Calculated properties

Within r2SCAN meta-GGA, Ta₈MoGa₂Sn(112̄) surface (space group C2/c, #15) is found to have a γ_surf of 2.2 J/m2.
Sc₂HfPt₃ (space group Cmcm, #63) was studied in r2SCAN meta-GGA, where its net magnetic moment μ equals 0.0 Bohr magnetons per atom.
Sr₂GaIrAsO₃ (space group P4/nmm, #129) was studied in GGA-PBEsol, where its shear elastic modulus equals 62 GPa and its E equals 154 GPa.
Within r2SCAN meta-GGA, Cs₄Sn₂Br₃Cl₉ (space group Amm2, #38) is found to have a calculated lowest direct bandgap of 2.59 eV.